| Formula | Case | Functional | Bilayer E_bind per unit area [J/m²] |
|---|---|---|---|
| SnHgSe2 | 2D form, two layers, parallel, Se over Sn | DFT (LDA) | 0.257 |